Sc3PbB (Pm-3m), electrons | HSE06 + spin-orbit coupling | (PF/τ)_max (300 K): 2.8 ×10¹⁰ W/(m K² s) | (PF/τ)_max (600 K): 7.8 ×10¹⁰ W/(m K² s) | (PF/τ)_max (900 K): 9.6 ×10¹⁰ W/(m K² s)
BaSb2F12 (P-1), holes | HSE06 + spin-orbit coupling (remark: The holes are so heavy that they may hop rather than move in bands, which the calculation assumes) | (PF/τ)_max (600 K): 6.8 ×10¹⁰ W/(m K² s) | (PF/τ)_max (900 K): 6.5 ×10¹⁰ W/(m K² s)
Cu4Mo5O17 (P-1, No. 2), electron carriers | HSE06 + spin-orbit coupling (remark: The electrons are so heavy that they may hop rather than move in bands, which the calculation assumes) | (PF/τ)_max (600 K): 5.9 ×10¹⁰ W/(m K² s) | (PF/τ)_max (900 K): 6.9 ×10¹⁰ W/(m K² s)
W2MoS6 (P3m1, No. 156), positive charge carriers (holes) | r²SCAN + spin-orbit coupling (remark: The undoped crystal's own electrons and holes change the coefficient by 10 μV/K or more up to 10¹⁸ per cm³ at 900 K, and the second set's often at heavier doping and lower temperature too. Those values hang on the gap, and on giving electrons and holes the same relaxation time. r2SCAN usually makes a gap too narrow. HSE06 gives these bands a gap of 1.35 eV) | (PF/τ)_max (300 K): 4.8 ×10¹⁰ W/(m K² s) | (PF/τ)_max (600 K): 13 ×10¹⁰ W/(m K² s) | (PF/τ)_max (900 K): 23 ×10¹⁰ W/(m K² s)